Calculated properties

amorphous In-Ga-Zn oxide (In:Ga:Zn = 3:2:1), In atom (bonded to 5 O; to 6 O without the defect; 2.88 Å from the defect) at an O vacancy holding two H (charge 0; as two H on metals; the missing O was bonded to 2 In and 2 Ga; nearest metals Ga at 1.6 Å, Ga at 1.9 Å, In at 2.9 Å, In at 3.4 Å and In at 3.5 Å); HSE06 on r2SCAN geometries (remark: such values missed their lab check, which had only other elements; a learned potential made the glass; includes a lasting rearrangement of the glass); ¹¹⁵In nuclear quadrupole coupling constant (C_Q): -200 MHz
monoclinic HfO₂(-111) with a hydroxylated surface of 2.3 μ1-OH and 2.3 bridging OH per nm², in which 0.8 OH per nm² were replaced by Br, recoil ejection of Hf from the surface, Hf launched straight out along the surface normal, 6×Hf-O + 1×Hf-Br bonds, 2.12 Å under the highest atom, A = 1.31 nm², T = 0 K; RPBE on r2SCAN geometries (remark: not checked against measurements); neutral Hf removal energy at frozen geometry: 22.32 eV
dissociation of Al(C₂H₅)₃* into Al(C₂H₅)₂* and C₂H₅* on the Al-terminated Al₃Ti(110) slab precovered by CH₃CH(CH₃)O at 2.9 per nm², surface cell area 1.4 nm²; r2SCAN+rVV10//rev-vdW-DF2 (remark: the same calculation in rev-vdW-DF2 missed its lab check on clean surfaces' barriers; the layer rearranges into a lower form than its reference; any barrier to entering the layer is left out); ETS relative to the gas-phase reactant: -0.92 eV
InN (P63mc) with O on 6.25% of the N sites (2.0×10²¹ cm⁻³), periodic array of neutral dopants, at the undoped r2SCAN lattice; r²SCAN (remark: not checked against measurements); mean linear eigenstrain of the cell: 0.215 %; strain along the c axis if the cell were allowed to relax: 0.301 %; lattice strain ε⊥c for an unconstrained cell: 0.172 %; dopant-induced linear strain normalized to dopant density: 1.07 Å^3
single Mg atom adsorbed on Ag(100); RPBE (remark: the same calculation in r2SCAN+rVV10 missed its lab check on metal adatoms); ΔE_ads from the free atom (negative = exothermic): -1.115 eV
6-atom Re cluster on β-Si₃N₄(10-10) with 4.5 NH₂ and 4.5 NH per nm², most favorable adsorption geometry found, cluster unreacted with the surface; rev-vdW-DF2 (remark: the same calculation in r2SCAN+rVV10 missed its lab check; may include a change of the surface itself; rests on an intact structure that is metastable against reacting with the surface); detachment energy of one atom to an isolated adatom: 7.13 eV; binding energy relative to separate adsorbed clusters of 4 and 2 atoms (positive if bound): 7.26 eV; binding energy relative to separate adsorbed clusters of 3 and 3 atoms (positive if bound): 8.56 eV
monoclinic Ga₂O₃, K incorporated on the Ga sublattice, Ga sublattice position coordinated by 6 O atoms, mean separation 2.00 Å, total spin magnetization 0 μB (charge state 0), 1 μB (charge state -1); r²SCAN (remark: one charge is never the lowest (negative U); the host also self-traps holes; from an extrapolated curve; such barriers missed their lab check, and real ones can be far lower); hole capture barrier Eb (classical, CCD, initial charge state q = -1): 0.42 eV
nickel at the Σ17 (410)[001] symmetric tilt grain boundary in fcc copper, replacing Cu, 1.26 solute atoms per nm²; r2SCAN + Landauer transport (remark: this method missed its lab check on pure metals' clean boundaries; the solute hardly binds there; the solute's site lies off the boundary plane; may not be converged); ΔγGB (specific resistance change from the clean GB): 0.019 fΩ m²; AR: 0.148 fΩ m²; mean electron reflectance: 14.4 %; Landauer G/A: 0.9722 ×10¹⁵ S/m²
Ge-doped GaSb (F-43m, 5.5×10²⁰ cm⁻³, 3.12% of Sb sites substituted), neutral dopants in a periodic supercell, lattice constants fixed at the undoped r2SCAN+rVV10 values, without SOC; r²SCAN (remark: the same calculation in HSE06 missed its lab check); theoretical Eg(charged) − Eg(neutral) for the undoped host with as many holes in jellium: 0.001 eV; optical gap widening in a charged cell of the undoped host with as many holes and a uniform negative background: 0.487 eV; optical effective mass for the same hole doping modelled by a uniform neutralising background instead of dopants: 0.321 m_0; ħω_p (unscreened, undoped host with jellium background, equal hole density): 1.54 eV
solid Cr(C15H22)(CO)3 (C15H22 has SMILES Cc1ccc2c(c1)C(C)(C)CCCC2C), molecular solid, SG P212121, 4 f.u./primitive cell; PBE0-D4//rev-vdW-DF2 (remark: the same calculation in rev-vdW-DF2 missed its lab check on differences between like compounds); ΔE_sub (static, no vibrations): 110.7 kJ/mol; sublimation enthalpy at 298 K from the static energy with a −2RT correction: 105.7 kJ/mol; D4 term of the sublimation energy excluding zero-point and thermal effects: 110.1 kJ/mol
amorphous 2:1:3 indium-gallium-zinc oxide, O atom (neighbours Zn at 1.92 Å (which has 4 O), Ga at 2.07 Å (5 O), Zn at 2.24 Å (5 O), In at 2.30 Å (5 O), In at 2.34 Å (5 O); 2.88 Å from the defect) at an O vacancy (charge +2; the missing O was bonded to 3 In and 1 Zn; nearest metals In at 2.3 Å, In at 2.3 Å, In at 2.4 Å, Zn at 2.8 Å and Zn at 3.3 Å), 1 eV broadening applied, energy calibrant: measured ZnO peak; r2SCAN with a full core hole (remark: not checked against measurements; a learned potential made the glass); oxygen K-edge photoabsorption cross section at peak 1 of 4: 0.99 Mb; cross section at the 2nd of 4 maxima in the O K-edge NEXAFS: 0.88 Mb; O K-edge XAS peak height (absolute cross section, 3rd of 4 peaks): 0.73 Mb; O K-edge absorption cross section at the 4th of 4 peaks: 0.35 Mb
atomic Br on Si-terminated NbSi₂(10-12) with 15.6 Si per nm² preadsorbed, surface cell area 1.53 nm²; optB88-vdW//rev-vdW-DF2 (remark: the same calculation in rev-vdW-DF2 missed its lab check on clean surfaces; the surface itself rearranges; the layer rearranges into a lower form than its reference; an adsorbed state may be short-lived; the layer has a lower arrangement that the search missed; the layer is metastable); adsorption energy ΔE_ads (exothermic negative): -3.24 eV; adsorption energy penalty vs. the clean surface (positive = weaker binding): -0.02 eV